DFT results

pristine W(110), reaction [C8H20NSi]* + HfCp(NMe2)3 → NMe2* + [C8H20NSi]Hf(C5H5)(NMe2)2* (HfCp(NMe2)3 = (cyclopentadienyl)tris(dimethylamido)hafnium) at a full inhibitor layer of butyl(dimethylamino)dimethylsilane (bound by SiMe2(nBu)(NMe2) → SiC8H20N* + ½ H2; 2.0 per nm²), less one molecule per cell,, 10 Pa gas pressure, 1.48 nm² cell / transition-state theory on r2SCAN+rVV10 (remark: not checked against measurements; with estimated vibrations) / log10 of the first-order pre-exponential factor for reaction of the adsorbed species in s⁻¹ at 250 °C: 8.2 / log10(k/s⁻¹) from the adsorbed state at 250 °C: -14.4
amorphous Al₂O₃ film surface with an areal OH density of 7.2/nm², reaction O-H* + MoCl5 → O-MoCl4* + HCl at a full inhibitor layer of butylphosphonic acid (bound by BuPO3H2 + OH* → PC4H10O3* + H2O; 5.4 per nm²), less one molecule per cell,, 10 Pa gas pressure, 1.11 nm² cell / transition-state theory on r2SCAN+rVV10 (remark: not checked against measurements; from a constrained structure, not a true saddle; one patch of a glass that a learned potential made; the reference layer relaxed to a lower form; the slab has a lower form; the true top may be higher; with estimated vibrations) / log10 of the first-order pre-exponential factor for reaction of the adsorbed species in s⁻¹ at 400 °C: 13.2 / log10(k/s⁻¹) from the adsorbed state at 400 °C: -7.1
amorphous SiO₂ film surface with an areal OH density of 4.1/nm², reaction O-H* + HfCp2Cl2 → O-Hf(C5H5)Cl2* + CpH (HfCp2Cl2 = dichlorobis(cyclopentadienyl)hafnium) at a full inhibitor layer of acetic acid (bound by AcOH + OH* → C2H3O2* + H2O; 3.4 per nm²), 10 Pa gas pressure, 1.45 nm² cell / transition-state theory on r2SCAN+rVV10 (remark: not checked against measurements; a spectator ligand has slipped on or left its metal; one patch of a glass that a learned potential made; the slab has a lower form; with estimated vibrations) / log10 of the first-order pre-exponential factor for reaction of the adsorbed species in s⁻¹ at 250 °C: 10.6 / log10(k/s⁻¹) from the adsorbed state at 250 °C: -21.5
pristine Cu(111), reaction HfCp(NMe2)3 → Hf(C5H5)(NMe2)2* + NMe2* (HfCp(NMe2)3 = (cyclopentadienyl)tris(dimethylamido)hafnium) at a full inhibitor layer of hexafluoroacetylacetone (enol) (bound by Hhfac → C5HO2F6* + ½ H2; 2.7 per nm²), 10 Pa gas pressure, 1.48 nm² cell / transition-state theory on r2SCAN+rVV10 (remark: not checked against measurements; from a constrained structure, not a true saddle; the inhibitors move aside, over an unknown barrier; with estimated vibrations) / log10 of the first-order pre-exponential factor for reaction of the adsorbed species in s⁻¹ at 250 °C: 9.8 / log10(k/s⁻¹) from the adsorbed state at 250 °C: -15.6
amorphous HfO2 with 6.7 OH per nm², reaction O-[C6H11]* + HfCl4 → O-HfCl3* + [C6H11]Cl at a full inhibitor layer of 3-hexyne (bound by hexyne + H* → C6H11*; 2.5 per nm²), 1.19 nm² cell, gas at 10 Pa / transition-state theory on r2SCAN+rVV10 (remark: not checked against measurements; from a constrained structure, not a true saddle; one patch of a glass that a learned potential made; with estimated vibrations) / log10 of the first-order pre-exponential factor for reaction of the adsorbed species in s⁻¹ at 250 °C: 13.1 / log10(k/s⁻¹) from the adsorbed state at 250 °C: -7.2
pristine Ru(0001), reaction Ru(dmbd)(CO)3 → Ru(dmbd)(CO)3* (between the inhibitors; Ru(dmbd)(CO)3 = tricarbonyl(2,3-dimethylbutadiene)ruthenium) at a full inhibitor layer of acetylacetone (enol) (bound by Hacac → C5H7O2* + ½ H2; 2.5 per nm²), less one molecule per cell,, 10 Pa gas pressure, 1.57 nm² cell / transition-state theory on r2SCAN+rVV10 (remark: not checked against measurements; from a constrained structure, not a true saddle; the top may be a constrained point on the way into the layer; with estimated vibrations) / log10 of the first-order pre-exponential factor for reaction of the adsorbed species in s⁻¹ at 250 °C: 13.5 / log10(k/s⁻¹) from the adsorbed state at 250 °C: 8.0
clean TiN(100), reaction Ru(tmm)(CO)3 → Ru(tmm)(CO)2* + CO* (Ru(tmm)(CO)3 = tricarbonyl(trimethylenemethane)ruthenium) at a full inhibitor layer of 1,2,4-triazole (bound by triazole → C2H2N3* + ½ H2; 5.6 per nm²), 10 Pa gas pressure, 1.78 nm² cell / transition-state theory on r2SCAN+rVV10 (remark: not checked against measurements; from a constrained structure, not a true saddle; with estimated vibrations) / log10 of the first-order pre-exponential factor for reaction of the adsorbed species in s⁻¹ at 250 °C: 11.3 / log10(k/s⁻¹) from the adsorbed state at 250 °C: -28.3
β-Si₃N₄(0001) surface with OH and NH densities of 6.0 and 6.0 nm⁻², respectively, reaction Mo(C6H6)2 → Mo(C6H6)* + C6H6, 10 Pa gas pressure, 1.50 nm² cell / transition-state theory on r2SCAN+rVV10 (remark: this method missed its lab check on sticking probabilities; a lower path may exist; an upper limit; from a constrained structure, not a true saddle; the slab has a lower form; with estimated vibrations) / log10 of the first-order pre-exponential factor for reaction of the adsorbed species in s⁻¹ at 250 °C: 12.6 / log10(k/s⁻¹) from the adsorbed state at 250 °C: -15.3
Cu native-oxide surrogate, Cu₂O(100) with 5.6 bridging OH per square nanometer, reaction O-H* + Hf(NMe2)4 → O-Hf(NMe2)3* + HNMe2 (Hf(NMe2)4 = tetrakis(dimethylamido)hafnium) at a full inhibitor layer of acetic acid (bound by AcOH + OH* → C2H3O2* + H2O; 5.6 per nm²), less one molecule per cell,, 10 Pa gas pressure, 1.43 nm² cell / transition-state theory on r2SCAN+rVV10 (remark: not checked against measurements; an unconfirmed saddle; with estimated vibrations) / log10 of the first-order pre-exponential factor for reaction of the adsorbed species in s⁻¹ at 250 °C: 13.1
Si(100)-(2×1), with one H on each dimer atom, reaction Si-H* + HfCp2Cl2 → Si-Hf(C5H5)Cl2* + CpH (HfCp2Cl2 = dichlorobis(cyclopentadienyl)hafnium), 1.18 nm² cell, gas at 10 Pa / transition-state theory on r2SCAN+rVV10 (remark: this method missed its lab check on sticking probabilities; with estimated vibrations) / log10 of the first-order pre-exponential factor for reaction of the adsorbed species in s⁻¹ at 250 °C: 12.1 / log10(k/s⁻¹) from the adsorbed state at 250 °C: -8.4
hydroxylated m-ZrO₂(-111) surface (4.5 bridging OH/nm²), reaction O-H* + MoO2Cl2 → O-MoO2Cl* + HCl at a full inhibitor layer of butanal (bound by butanal + H* → C4H9O*; 3.0 per nm²), 10 Pa gas pressure, 1.33 nm² cell / transition-state theory on r2SCAN+rVV10 (remark: not checked against measurements; a lower path may exist; from a constrained structure, not a true saddle; the top may be a constrained point on the way into the layer; with estimated vibrations) / log10 of the first-order pre-exponential factor for reaction of the adsorbed species in s⁻¹ at 400 °C: 13.6 / log10(k/s⁻¹) from the adsorbed state at 400 °C: 5.7
bare Mo(110), reaction [C5H7O2]* + MoO2Br2 → Br* + [C5H7O2]MoO2Br* at a full inhibitor layer of acetylacetone (enol) (bound by Hacac → C5H7O2* + ½ H2; 3.3 per nm²), 1.54 nm² cell, gas at 10 Pa / transition-state theory on r2SCAN+rVV10 (remark: not checked against measurements; from a constrained structure, not a true saddle; the adsorbed precursor is ionized, so this holds only at about one per cell; the true top may be higher; with estimated vibrations) / log10 of the first-order pre-exponential factor for reaction of the adsorbed species in s⁻¹ at 400 °C: 12.0 / log10(k/s⁻¹) from the adsorbed state at 400 °C: 2.0